Simulation summary

InAlN2 (space group P3m1, trigonal) by HSEsol => theoretical smallest direct gap 1.926 eV [experimental value: Al0.5In0.5N (alloy, wurtzite, P63mc): optical gap 2.56 eV (film, sputtered on sapphire, degenerate n-type 10^20-10^21 cm-3, Burstein-Moss shifted)]